Computed values

| Crystal | Method | Hf-Cl bond length in the transition state (breaking bond) [angstrom] | Magnitude of the TS imaginary frequency with the slab atoms held fixed [cm⁻¹] | Transition-state net Bader charge of the adsorbate [e] | Change in forward activation energy on including zero-point energy [eV] |
|---|---|---|---|---|---|
| the reaction Hf(NH3)Cl2* → Hf(NH3)Cl* + Cl* on Hf/N-terminated HfN(100) | rev-vdW-DF2 | 3.60 | 62 | -0.53 | -0.02 |